First-principles data

| Crystal | Symmetry | Theory | Mean bond length between the Ru site and its 14 nearest neighbours [Å] |
|---|---|---|---|
| Fe5Ru | C2/m | DFT (r2SCAN) | 2.685 |